| Crystal | Symmetry | Case | Method | Remark | Result |
|---|---|---|---|---|---|
| tetragonal SnSi2 | I4_1/amd | biaxially strained by -1.5% in the (001) plane | HSE06 | - | calculated energy band gap 0.67 eV |
| CuAgZnIn | F-43m | - | HSE12 | without LO-TO splitting | top zone-centre optical mode 150 cm-1 |
| hexagonal RbIn2TlSe4 | P-6m2 | biaxially strained by +2% in the (10-10) plane | SevenNet-0 (machine-learned potential) | - | cell volume per atom 29.8 Å³ per atom |
| tetragonal Ti2NbAu | P4/mmm | - | HSE06 | - | bulk modulus B 151 GPa |
| orthorhombic La2Ni8SiGe | Immm | - | r²SCAN | - | unit-cell edge length a 5.192 Å; length of lattice vector b 7.974 Å; lattice parameter c 8.311 Å; mass per unit volume 8.185 g/cc; average nearest-neighbor distance 2.470 Å |
| trigonal Mo3S5Te | P31m | - | rVV10 | without LO-TO splitting | top zone-centre optical mode 393 cm-1 |
| PbGe3O8 | P2/m | - | r²SCAN | - | orientationally averaged effective hole mass (harmonic average) 2.180 m_0 |
| chalcopyrite magnesium germanium diphosphide | - | at 1.5 GPa | MACE-MPA-0 (machine-learned potential) | without LO-TO splitting | top zone-centre optical mode 356 cm-1 |
| orthorhombic CaIrRh | Imma | - | HSE06 | - | calculated energy band gap 0.00 eV |
| trigonal HfTa5C6 | P-3m1 | - | PBEsol | - | ρ(300 K) 20.2 micro-ohm cm |
| rhombohedral SrThF6 | R-3 | - | SG4 | doubtful | orientationally averaged effective hole mass (harmonic average) 1.942 m_0 |
| Zr2BTe | P63/mmc | - | LDA | - | cell volume per atom 18.4 Å³ per atom |